Calculated properties

According to r2SCAN, TaO2F [Imma] has a shear modulus of 88.3 GPa, a Young's modulus of 229 GPa, a Poisson's ratio (μ) of 0.30, a density of 6.35 g/cm3, a bulk modulus of elasticity of 184 GPa and an elastic anisotropy (universal index) of 3.2. Experimentally, TaO2F (Pm-3m) has a bulk modulus of 36 GPa.

According to r2SCAN, ZrAuAl2 [P4/mmm] has a shear modulus of 69.1 GPa, a Young's modulus of 176 GPa, a Poisson's ratio (μ) of 0.27, a density of 8.17 g/cm3, a bulk modulus of elasticity of 128 GPa and an elastic anisotropy (universal index) of 0.13.